First-principles data

With evGW0@r²SCAN, we obtain for tetragonal InScN₂ (I4̄2d, #122) a calculated lowest direct band-gap energy E_dir of 3.164 eV.